DFT results

With scalar-relativistic CCSD(T), we obtain for an isolated pair of neutral Ga and In atoms (lowest electronic state found, relative to the separate atoms) (remark: not checked against measurements) an interaction energy ΔE_int at 0.8 Å of 439.0 eV, an interaction energy ΔE_int at 0.9 Å of 278.2 eV, an interaction energy ΔE_int at 1 Å of 173.4 eV, an interaction energy ΔE_int at 1.1 Å of 107.8 eV, an interaction energy ΔE_int at 1.2 Å of 67.76 eV and an interaction energy ΔE_int at 1.3 Å of 43.21 eV.
Calculations on the Mn + Cs system (two neutral atoms in free space) (most stable electronic state found, E = 0 for the dissociated atoms) with scalar-relativistic LDA (remark: not checked against measurements) yield an interaction energy ΔE_int at 0.3 Å of 8483.0 eV, an interaction energy ΔE_int at 0.35 Å of 5731.1 eV, an interaction energy ΔE_int at 0.4 Å of 4022.9 eV, an interaction energy ΔE_int at 0.45 Å of 2884.4 eV, an interaction energy ΔE_int at 0.5 Å of 2066.7 eV and an interaction energy ΔE_int at 0.6 Å of 1111.6 eV.
Calculations on the O + K system (two neutral atoms in free space) (most stable electronic state found, E = 0 for the dissociated atoms) with scalar-relativistic PBE0 (remark: not checked against measurements) yield an interaction energy ΔE_int at 0.35 Å of 996.8 eV, an interaction energy ΔE_int at 0.4 Å of 725.4 eV, an interaction energy ΔE_int at 0.45 Å of 546.2 eV, an interaction energy ΔE_int at 0.5 Å of 417.2 eV, an interaction energy ΔE_int at 0.6 Å of 236.9 eV and an interaction energy ΔE_int at 0.7 Å of 131.9 eV.
With scalar-relativistic CCSD(T), we obtain for the Cr + Ru system (two neutral atoms in free space) (most stable electronic state found, E = 0 for the dissociated atoms) (remark: not checked against measurements) an interaction energy ΔE_int at 0.7 Å of 530.1 eV, an interaction energy ΔE_int at 0.8 Å of 294.6 eV, an interaction energy ΔE_int at 0.9 Å of 169.2 eV, an interaction energy ΔE_int at 1 Å of 99.10 eV, an interaction energy ΔE_int at 1.1 Å of 57.55 eV and an interaction energy ΔE_int at 1.2 Å of 32.36 eV.
With scalar-relativistic ωB97M-V, we obtain for an isolated pair of neutral O and Si atoms (lowest electronic state found, relative to the separate atoms) (remark: not checked against measurements) an interaction energy ΔE_int at 0.1 Å of 8487.4 eV, an interaction energy ΔE_int at 0.125 Å of 5961.2 eV, an interaction energy ΔE_int at 0.15 Å of 4409.8 eV, an interaction energy ΔE_int at 0.2 Å of 2665.3 eV, an interaction energy ΔE_int at 0.25 Å of 1721.7 eV and an interaction energy ΔE_int at 0.3 Å of 1148.5 eV.
With scalar-relativistic PBE0, we obtain for the Zn + Ga system (two neutral atoms in free space) (most stable electronic state found, E = 0 for the dissociated atoms) (remark: not checked against measurements) an interaction energy ΔE_int at 2 Å of 0.964 eV, an interaction energy ΔE_int at 2.2 Å of 0.095 eV and an interaction energy ΔE_int at 2.4 Å of -0.255 eV.
Calculations on the Li + Hg system (two neutral atoms in free space) (most stable electronic state found, E = 0 for the dissociated atoms) with scalar-relativistic MP2 (remark: not checked against measurements) yield an interaction energy ΔE_int at 0.3 Å of 1582.4 eV, an interaction energy ΔE_int at 0.35 Å of 1089.1 eV, an interaction energy ΔE_int at 0.4 Å of 768.1 eV, an interaction energy ΔE_int at 0.45 Å of 554.1 eV, an interaction energy ΔE_int at 0.5 Å of 409.0 eV and an interaction energy ΔE_int at 0.6 Å of 237.2 eV.
With scalar-relativistic MP2, we obtain for the Ne + Sr system (two neutral atoms in free space) (most stable electronic state found, E = 0 for the dissociated atoms) (remark: not checked against measurements) an interaction energy ΔE_int at 3 Å of 0.164 eV, an interaction energy ΔE_int at 3.25 Å of 0.105 eV and an interaction energy ΔE_int at 3.5 Å of 0.063 eV.
With scalar-relativistic r2SCAN, we obtain for the Co + Ag system (two neutral atoms in free space) (most stable electronic state found, E = 0 for the dissociated atoms) (remark: not checked against measurements; r2SCAN's free Co atom has a configuration that isn't the lowest in CCSD(T)) an interaction energy ΔE_int at 1 Å of 131.8 eV, an interaction energy ΔE_int at 1.1 Å of 84.06 eV, an interaction energy ΔE_int at 1.2 Å of 53.71 eV, an interaction energy ΔE_int at 1.3 Å of 34.16 eV, an interaction energy ΔE_int at 1.4 Å of 21.64 eV and an interaction energy ΔE_int at 1.5 Å of 13.46 eV.
With scalar-relativistic ωB97M-V, we obtain for the Ni + Br system (two neutral atoms in free space) (most stable electronic state found, E = 0 for the dissociated atoms) (remark: not checked against measurements) an interaction energy ΔE_int at 1.2 Å of 37.30 eV, an interaction energy ΔE_int at 1.3 Å of 22.36 eV, an interaction energy ΔE_int at 1.4 Å of 12.80 eV, an interaction energy ΔE_int at 1.5 Å of 6.625 eV, an interaction energy ΔE_int at 1.6 Å of 2.636 eV and an interaction energy ΔE_int at 1.8 Å of -1.549 eV.
Calculations on the Sn + Bi system (two neutral atoms in free space) (most stable electronic state found, E = 0 for the dissociated atoms) with scalar-relativistic ωB97M-V (remark: not checked against measurements; lacks spin-orbit coupling, which matters here) yield an interaction energy ΔE_int at 2 Å of 3.171 eV, an interaction energy ΔE_int at 2.2 Å of -0.177 eV and an interaction energy ΔE_int at 2.4 Å of -1.465 eV.
Calculations on the P + Hf system (two neutral atoms in free space) (most stable electronic state found, E = 0 for the dissociated atoms) with scalar-relativistic r2SCAN (remark: not checked against measurements; lacks spin-orbit coupling, which matters here) yield an interaction energy ΔE_int at 1.5 Å of 11.29 eV, an interaction energy ΔE_int at 1.6 Å of 5.764 eV, an interaction energy ΔE_int at 1.8 Å of -0.829 eV and an interaction energy ΔE_int at 2 Å of -3.432 eV.
With scalar-relativistic MP2, we obtain for the N + Ag system (two neutral atoms in free space) (most stable electronic state found, E = 0 for the dissociated atoms) (remark: not checked against measurements) an interaction energy ΔE_int at 1 Å of 43.78 eV, an interaction energy ΔE_int at 1.1 Å of 26.61 eV, an interaction energy ΔE_int at 1.2 Å of 15.82 eV, an interaction energy ΔE_int at 1.3 Å of 9.164 eV, an interaction energy ΔE_int at 1.4 Å of 5.281 eV and an interaction energy ΔE_int at 1.5 Å of 2.756 eV.
With scalar-relativistic PBE0, we obtain for the Rb + Y system (two neutral atoms in free space) (most stable electronic state found, E = 0 for the dissociated atoms) (remark: not checked against measurements) an interaction energy ΔE_int at 0.7 Å of 718.4 eV, an interaction energy ΔE_int at 0.8 Å of 456.2 eV, an interaction energy ΔE_int at 0.9 Å of 301.6 eV, an interaction energy ΔE_int at 1 Å of 203.1 eV, an interaction energy ΔE_int at 1.1 Å of 139.5 eV and an interaction energy ΔE_int at 1.2 Å of 96.73 eV.
Calculations on an isolated pair of neutral Co and As atoms (lowest electronic state found, relative to the separate atoms) with scalar-relativistic Hartree-Fock (remark: not checked against measurements) yield an interaction energy ΔE_int at 0.25 Å of 9251.1 eV, an interaction energy ΔE_int at 0.3 Å of 6051.2 eV, an interaction energy ΔE_int at 0.35 Å of 4105.5 eV, an interaction energy ΔE_int at 0.4 Å of 2767.5 eV, an interaction energy ΔE_int at 0.45 Å of 1928.6 eV and an interaction energy ΔE_int at 0.5 Å of 1391.5 eV.
With scalar-relativistic PBE0, we obtain for the Ni + I system (two neutral atoms in free space) (most stable electronic state found, E = 0 for the dissociated atoms) (remark: not checked against measurements) an interaction energy ΔE_int at 1.3 Å of 37.97 eV, an interaction energy ΔE_int at 1.4 Å of 23.34 eV, an interaction energy ΔE_int at 1.5 Å of 13.88 eV, an interaction energy ΔE_int at 1.6 Å of 7.686 eV, an interaction energy ΔE_int at 1.8 Å of 0.951 eV and an interaction energy ΔE_int at 2 Å of -1.929 eV.
With scalar-relativistic Hartree-Fock, we obtain for an isolated pair of neutral Ar and Os atoms (lowest electronic state found, relative to the separate atoms) (remark: not checked against measurements) an interaction energy ΔE_int at 0.7 Å of 611.0 eV, an interaction energy ΔE_int at 0.8 Å of 371.6 eV and an interaction energy ΔE_int at 0.9 Å of 230.0 eV.
With scalar-relativistic MP2, we obtain for the Ni + Ge system (two neutral atoms in free space) (most stable electronic state found, E = 0 for the dissociated atoms) (remark: not checked against measurements; less sure, as one determinant describes the pair poorly) an interaction energy ΔE_int at 1 Å of 94.24 eV and an interaction energy ΔE_int at 2 Å of -2.148 eV.
With scalar-relativistic PBE0, we obtain for an isolated pair of neutral O and Sn atoms (lowest electronic state found, relative to the separate atoms) (remark: not checked against measurements) an interaction energy ΔE_int at 0.2 Å of 7491.9 eV, an interaction energy ΔE_int at 0.25 Å of 4625.9 eV, an interaction energy ΔE_int at 0.3 Å of 3031.2 eV, an interaction energy ΔE_int at 0.35 Å of 2099.1 eV, an interaction energy ΔE_int at 0.4 Å of 1513.8 eV and an interaction energy ΔE_int at 0.45 Å of 1109.8 eV.
Calculations on the Ar + Ag system (two neutral atoms in free space) (most stable electronic state found, E = 0 for the dissociated atoms) with scalar-relativistic Hartree-Fock (remark: not checked against measurements) yield an interaction energy ΔE_int at 1.2 Å of 56.08 eV, an interaction energy ΔE_int at 1.3 Å of 38.32 eV, an interaction energy ΔE_int at 1.4 Å of 26.26 eV, an interaction energy ΔE_int at 1.5 Å of 18.01 eV, an interaction energy ΔE_int at 1.6 Å of 12.39 eV and an interaction energy ΔE_int at 1.8 Å of 5.974 eV.
Calculations on an isolated pair of neutral F and Mn atoms (lowest electronic state found, relative to the separate atoms) with scalar-relativistic r2SCAN (remark: not checked against measurements) yield an interaction energy ΔE_int at 0.4 Å of 932.2 eV, an interaction energy ΔE_int at 0.45 Å of 653.0 eV, an interaction energy ΔE_int at 0.5 Å of 460.5 eV, an interaction energy ΔE_int at 0.6 Å of 239.6 eV, an interaction energy ΔE_int at 0.7 Å of 133.6 eV and an interaction energy ΔE_int at 0.8 Å of 79.23 eV.
With scalar-relativistic MP2, we obtain for an isolated pair of neutral Nb and Au atoms (lowest electronic state found, relative to the separate atoms) (remark: not checked against measurements) an interaction energy ΔE_int at 1.3 Å of 62.72 eV, an interaction energy ΔE_int at 1.4 Å of 39.36 eV, an interaction energy ΔE_int at 1.5 Å of 24.33 eV, an interaction energy ΔE_int at 1.6 Å of 14.61 eV, an interaction energy ΔE_int at 1.8 Å of 4.240 eV and an interaction energy ΔE_int at 2 Å of -0.364 eV.
Calculations on an isolated pair of neutral He and Bi atoms (lowest electronic state found, relative to the separate atoms) with scalar-relativistic r2SCAN (remark: not checked against measurements) yield an interaction energy ΔE_int at 0.35 Å of 779.7 eV, an interaction energy ΔE_int at 0.4 Å of 554.2 eV, an interaction energy ΔE_int at 0.45 Å of 403.3 eV and an interaction energy ΔE_int at 0.5 Å of 300.2 eV.
With scalar-relativistic MP2, we obtain for the C + Ti system (two neutral atoms in free space) (most stable electronic state found, E = 0 for the dissociated atoms) (remark: not checked against measurements) an interaction energy ΔE_int at 0.1 Å of 9692.3 eV, an interaction energy ΔE_int at 0.125 Å of 6804.1 eV, an interaction energy ΔE_int at 0.15 Å of 5016.5 eV, an interaction energy ΔE_int at 0.2 Å of 2953.7 eV, an interaction energy ΔE_int at 0.25 Å of 1850.4 eV and an interaction energy ΔE_int at 0.3 Å of 1219.5 eV.
Calculations on the I + W system (two neutral atoms in free space) (most stable electronic state found, E = 0 for the dissociated atoms) with scalar-relativistic LDA (remark: not checked against measurements; lacks spin-orbit coupling, which matters here) yield an interaction energy ΔE_int at 2 Å of 0.562 eV, an interaction energy ΔE_int at 2.2 Å of -2.474 eV and an interaction energy ΔE_int at 2.4 Å of -3.595 eV.
Calculations on the K + Bi system (two neutral atoms in free space) (most stable electronic state found, E = 0 for the dissociated atoms) with scalar-relativistic LDA (remark: not checked against measurements) yield an interaction energy ΔE_int at 0.7 Å of 744.2 eV, an interaction energy ΔE_int at 0.8 Å of 458.4 eV, an interaction energy ΔE_int at 0.9 Å of 295.5 eV and an interaction energy ΔE_int at 1 Å of 196.1 eV.
With scalar-relativistic CCSD(T), we obtain for the Si + Co system (two neutral atoms in free space) (most stable electronic state found, E = 0 for the dissociated atoms) (remark: not checked against measurements; less sure, as one determinant describes the pair poorly) an interaction energy ΔE_int at 1.8 Å of -1.405 eV and an interaction energy ΔE_int at 2 Å of -2.108 eV.
Calculations on the H + Zn system (two neutral atoms in free space) (most stable electronic state found, E = 0 for the dissociated atoms) with scalar-relativistic LDA (remark: not checked against measurements) yield an interaction energy ΔE_int at 1.2 Å of 0.153 eV, an interaction energy ΔE_int at 1.3 Å of -0.593 eV and an interaction energy ΔE_int at 1.4 Å of -0.995 eV.
Calculations on the Be + Y system (two neutral atoms in free space) (most stable electronic state found, E = 0 for the dissociated atoms) with scalar-relativistic CCSD(T) (remark: not checked against measurements) yield an interaction energy ΔE_int at 2.2 Å of 0.420 eV and an interaction energy ΔE_int at 2.4 Å of 0.119 eV.
With scalar-relativistic LDA, we obtain for the Ni + Pb system (two neutral atoms in free space) (most stable electronic state found, E = 0 for the dissociated atoms) (remark: not checked against measurements; lacks spin-orbit coupling, which matters here) an interaction energy ΔE_int at 1.6 Å of 8.451 eV, an interaction energy ΔE_int at 1.8 Å of 0.281 eV, an interaction energy ΔE_int at 2 Å of -2.859 eV and an interaction energy ΔE_int at 2.2 Å of -3.817 eV.
With scalar-relativistic Hartree-Fock, we obtain for an isolated pair of neutral H and Te atoms (lowest electronic state found, relative to the separate atoms) (remark: not checked against measurements) an interaction energy ΔE_int at 1.2 Å of 1.934 eV, an interaction energy ΔE_int at 1.3 Å of 0.045 eV and an interaction energy ΔE_int at 1.4 Å of -1.057 eV.
With scalar-relativistic MP2, we obtain for the Ne + Co system (two neutral atoms in free space) (most stable electronic state found, E = 0 for the dissociated atoms) (remark: not checked against measurements) an interaction energy ΔE_int at 0.45 Å of 730.2 eV, an interaction energy ΔE_int at 0.5 Å of 523.7 eV, an interaction energy ΔE_int at 0.6 Å of 289.6 eV, an interaction energy ΔE_int at 0.7 Å of 173.5 eV, an interaction energy ΔE_int at 0.8 Å of 108.9 eV and an interaction energy ΔE_int at 0.9 Å of 68.54 eV.